{"compound": "Bi3IrO7", "space_group": "Cmcm", "system": "S on the Bi site (SBi) (4-fold site), 1 in 12", "method": "hybrid DFT (HSE06)", "remark": "doubtful: it includes the strain energy of another functional's geometry", "substitution energy [eV]": 4.43}
{"compound": "Cu2NiSi", "space_group": "Fmmm", "method": "PET-OMat-S (machine-learned potential)", "volume [Å³/atom]": 11.5}